Computed values

formula & case & method & remark & result \\
\hline
Si-Si bond cleavage in SiH$_{2}$(OH)-Si(OH)$_{3}$ (a cluster model of silicon) by OH⁻ in aqueous solution & 3 additional explicit water molecules, 1 M etchant, associative mechanism & ωB97M-V/C-PCM//B3LYP-D4 & this method missed its lab check & ΔG$_{PC}$ relative to isolated reactants (T = 25 °C) -155.5 kJ mol⁻¹ \\
an isolated pair of neutral Fe and Pb atoms & lowest electronic state found, classical scattering by the repulsive part of the potential, by centre-of-mass energy & scalar-relativistic CCSD(T) & not checked against measurements; less sure, as one determinant describes the pair poorly & diffusion cross section at 100 eV 4.84 Å²; diffusion cross section at 300 eV 3.03 Å² \\
solid Al2(C7H10NO)2(Me)4 (C7H10NO has SMILES [O-]N=C1CC2CCC1C2) & molecular crystal, space group C2/c, 2 formula units per primitive cell & rev-vdW-DF2 & - & shortest intermolecular Al···C distance 4.25 Å \\
the reaction Rh(acac)3* → Rh(acac)2* + acac* on Rh(111) precovered with 5.1 O per nm² & 1.57 nm² cell, acac: acetylacetonate & RPBE//rev-vdW-DF2 & any barrier to entering the layer is left out; DFT didn't follow the whole path & transition-state energy relative to the gas-phase reactant 3.72 eV \\